Within DFT-PBEsol, the (001) surface plane of La2NiAgZn (space group P21/m, No. 11) (20.7-Å-thick slab) is found to have a density of states within about 0.2 eV of the Fermi level of 0.787 states/eV per atom.
The (100) surface plane of Ag8Sb (space group I4/mmm, No. 139) (8.7-Å-thick slab) was studied in WC, where its density of states within about 0.2 eV of the Fermi level equals 0.272 states/eV per atom.